DFT results

Nb$_{2}$VRh (P4/mmm, tetragonal) | r²SCAN | e-ph resistivity at room temperature (I ∥ ab) 39.15 uOhm cm | phonon contribution to the c-axis resistivity at room temperature 64.25 uOhm cm | electron-phonon coupling constant λ 0.709 | conduction-electron mean free path at room temperature 3.175 nm
FrGaTe2 (P63/mmc) | PBEsol | formation energy -0.42 eV per atom
BaSr$_{2}$Sc$_{3}$Sn$_{3}$H$_{3}$ (R32, rhombohedral) | PBEsol | lowest optical-branch frequency at the BZ center (negative for an imaginary mode) 57.36 1/cm
YNb$_{2}$Ru$_{3}$ (P4/mmm, tetragonal) | WC | theoretical bandgap 0.00 eV
RuAu$_{3}$ (P-6m2, hexagonal) | PBEsol | total magnetic moment per atom 0.27 μB/atom
MgCuLa (P-62m) | HSEsol+SOC | V/N 24.4 Å3/atom
In$_{3}$AlP$_{4}$ (I-42m, tetragonal), lattice parameters set to In$_{3}$AlAs$_{4}$ values | PET-OMat-S (machine-learned potential) | lowest optical-branch frequency at the BZ center (negative for an imaginary mode) 76.73 1/cm
Mg$_{6}$ZrSn (Amm2, orthorhombic) | GAM | formation energy -0.02 eV per atom
Sn$_{7}$C$_{3}$ (Imm2, orthorhombic) | PBEsol | DOS within ~0.2 eV of E$_{F}$ 0.247 states/eV per atom
CaRhP (I4$_{1}$md, tetragonal) | PBEsol | V/N 18.7 Å3/atom
Ir$_{6}$SiGe (I-42m, tetragonal), uniaxial strain ε = +0.75% along [001] | PBEsol | DOS within ~0.2 eV of E$_{F}$ 0.554 states/eV per atom | ΔE vs. the undeformed cell 0.933 meV/atom | uniaxial normal stress (compression negative) 2.739 GPa
Ta3Cr (P4/mmm), +2% biaxial strain in the (100) plane, other dimensions held | HSE06 (remark: without LO-TO splitting) | highest phonon wavenumber at q = 0 (without LO–TO splitting) 261 1/cm